DFT results

Within rev-vdW-DF2//r2SCAN+rVV10, the reaction [C4H10O3P]* + Ru(dmbd)(CO)3 → [C4H10O3P]Ru(dmbd)(CO)2* + CO (Ru(dmbd)(CO)3 = tricarbonyl(2,3-dimethylbutadiene)ruthenium) at a full inhibitor layer of butylphosphonic acid (bound by BuPO3H2 → PC4H10O3* + ½ H2; 5.6 per nm²) on pristine (100) surface of TiN (A = 1.78 nm² per cell) (remark: not checked against measurements; from a constrained structure, not a true saddle) is found to have a TS energy relative to separated reactants of 7.32 eV and a reaction barrier from the adsorbed state of 7.71 eV.
Within HSE06-D3(BJ)//r2SCAN+rVV10, the reaction [C2H5O]* + MoCl5 → Cl* + [C2H5O]MoCl4 at a full inhibitor layer of ethanol (bound by EtOH + OH* → C2H5O* + H2O; 3.4 per nm²) on amorphous SiO2 with 4.1 OH per nm² (1.45 nm² cell) (remark: not checked against measurements; one patch of a glass that a learned potential made; the slab has a lower form) is found to have a TS energy relative to separated reactants of 0.35 eV, a reaction barrier from the adsorbed state of 1.16 eV, a ΔEr for forming the adsorbed products from the non-interacting reactants of -0.92 eV and an energy of the separated products relative to the separated reactants of -0.03 eV.
The reaction Mo(MeCp)(CO)2(NO) → Mo(MeCp)(CO)(NO)* + CO* (Mo(MeCp)(CO)2(NO) = dicarbonyl(methylcyclopentadienyl)(nitrosyl)molybdenum) at a full inhibitor layer of acetic acid (bound by AcOH → C2H3O2* + ½ H2; 7.4 per nm²) on bare W(110) (1.48 nm² cell) was studied in optB88-vdW//r2SCAN+rVV10 (remark: not checked against measurements; the inhibitors move aside, over an unknown barrier), where its TS energy relative to separated reactants equals 1.44 eV, its reaction barrier from the adsorbed state equals 2.09 eV and its ΔETS, inhibited minus uninhibited surface, each at its best site equals 7.01 eV.
The reaction [CH3O3S]* + Mo(CO)6 → [CH3O3S]Mo(CO)5* + CO at a full inhibitor layer of methanesulfonic acid (bound by MeSO3H + OH* → CH3SO3* + H2O; 3.6 per nm²) on amorphous Al2O3 with 7.2 OH per nm² (1.11 nm² cell) was studied in optB88-vdW//r2SCAN+rVV10 (remark: not checked against measurements; one patch of a glass that a learned potential made; the slab has a lower form), where its TS energy relative to separated reactants equals 0.80 eV, its reaction barrier from the adsorbed state equals 1.46 eV, its ΔEr for forming the adsorbed products from the non-interacting reactants equals 0.33 eV and its energy of the separated products relative to the separated reactants equals 0.58 eV.
Within optB88-vdW//r2SCAN+rVV10, the reaction RuO4 → RuO3* + O* at a full inhibitor layer of benzenethiol (bound by PhSH → C6H5S* + ½ H2; 5.4 per nm²) on clean (111) facet of Cu (A = 1.48 nm² per cell) (remark: not checked against measurements; the top may be a constrained point on the way into the layer) is found to have a TS energy relative to separated reactants of 3.00 eV and a ΔETS, inhibited minus uninhibited surface, each at its best site of 4.90 eV.
The reaction HfCpCl3 → C5H4Cl3Hf* + H* (by C-H scission; HfCpCl3 = trichloro(cyclopentadienyl)hafnium) at a full inhibitor layer of (dimethylamino)trimethylsilane (bound by SiMe3(NMe2) → SiC5H14N* + ½ H2; 1.9 per nm²) on clean (0001) facet of Ru (A = 1.57 nm² per cell) was studied in r2SCAN+rVV10 (remark: not checked against measurements; the inhibitors move aside, over an unknown barrier; the top may be a constrained point on the way into the layer), where its TS energy relative to separated reactants equals 0.29 eV and its ΔETS, inhibited minus uninhibited surface, each at its best site equals 2.81 eV.
Within ωB97M-V//r2SCAN+rVV10, the reaction Mo(cht)(CO)3 → Mo(cht)(CO)2* + CO (Mo(cht)(CO)3 = tricarbonyl(cycloheptatriene)molybdenum) at a full inhibitor layer of butanal (bound by butanal → C4H8O*; 0.9 per nm²) on non-crystalline Si3N4 with 4.3 surface NH2 and 4.3 surface NH per square nanometer (A = 1.16 nm² per cell) (remark: not checked against measurements; an unconfirmed saddle; its edge-sharing tetrahedra may be unusually reactive; one patch of a glass that a learned potential made; the slab has a lower form) is found to have a TS energy relative to separated reactants of 0.45 eV, a reaction barrier from the adsorbed state of 1.43 eV and a ΔETS, inhibited minus uninhibited surface, each at its best site of -0.09 eV.
The reaction O-H* + Hf(MeCp)2Me2 → O-Hf(MeCp)2Me* + CH4 (Hf(MeCp)2Me2 = dimethylbis(methylcyclopentadienyl)hafnium) at a full inhibitor layer of bis(dimethylamino)dimethylsilane (bound by SiMe2(NMe2)2 + H* → SiC4H12N* + C2H7N; 1.7 per nm²) on amorphous HfO2 with 6.7 OH/nm² (A = 1.19 nm² per cell) was studied in ωB97M-V//r2SCAN+rVV10 (remark: not checked against measurements; one patch of a glass that a learned potential made), where its TS energy relative to separated reactants equals 0.87 eV, its ΔETS, inhibited minus uninhibited surface, each at its best site equals 1.30 eV, its ΔEr for forming the adsorbed products from the non-interacting reactants equals -1.87 eV and its energy of the separated products relative to the separated reactants equals -1.50 eV.
The reaction O-[C5H13O2Si]* + MoCl5 → O-MoCl4* + [C5H13O2Si]Cl* at a full inhibitor layer of trimethoxy(propyl)silane (bound by Si(nPr)(OMe)3 + H* → SiC5H13O2* + CH4O; 2.0 per nm²), less one molecule per cell, on amorphous TiO2 with 4.1 OH/nm² (A = 1.46 nm² per cell) was studied in r2SCAN+rVV10 (remark: not checked against measurements; from a constrained structure, not a true saddle; one patch of a glass that a learned potential made; the true top may be higher), where its TS energy relative to separated reactants equals -0.20 eV and its reaction barrier from the adsorbed state equals 1.25 eV.
The reaction Si-H + H2S → Si-SH + H2 of one molecule with one Si-H bond in hydrogenated amorphous silicon carbonitride (SiCN:H) with 39% H (modelled as Si36N22C28H54) (at one 1.5 Å bond picked for a low product, with the attacked Si bonded to 1 H, 1 N and 2 C, and the leaving H to 1 Si) was studied in PBE0-D3(BJ) on r2SCAN+rVV10 geometries (remark: barely checked against measurements; the glass is a bond-switching model; probably about 0.2 eV too low, to judge by coupled cluster on molecules), where its energy of the transition state with respect to the separated reactants (free molecule and glass) equals 1.69 eV and its Ea (from the molecule's lowest state next to the bond) equals 2.17 eV.
The reaction Zr(NMe2)4 → Zr(NMe2)3* + NMe2* (Zr(NMe2)4 = tetrakis(dimethylamido)zirconium) at a full inhibitor layer of (dimethylamino)trimethylsilane (bound by SiMe3(NMe2) + H* → SiC3H9* + C2H7N; 3.0 per nm²) on hydroxylated monoclinic ZrO2(-111) with 4.5 bridging OH nm⁻² (A = 1.33 nm² per cell) was studied in optB88-vdW//r2SCAN+rVV10 (remark: not checked against measurements; a higher saddle may lie on the way; from a constrained structure, not a true saddle), where its TS energy relative to separated reactants equals 2.71 eV, its reaction barrier from the adsorbed state equals 3.64 eV and its ΔETS, inhibited minus uninhibited surface, each at its best site equals 4.14 eV.
Within r2SCAN+rVV10, the reaction Cl* + Si2H6 → H* + SiH2(SiH3)Cl on chlorine-passivated Si0.5Ge0.5(100)-(2×1) surface with a single Cl on every dimer atom (A = 1.22 nm² per cell) (remark: this method missed its lab check on barriers; a lower path may exist; one random arrangement of the alloy) is found to have a TS energy relative to separated reactants of 1.19 eV.